At the r2SCAN level, O_i in hexagonal zirconium boride ZrB2 (space group P6/mmm, #191) (another low site, O next to 1 B, 1.29 Å from the nearest ideal B site) shows a d_min(O-B) of 1.42 Å.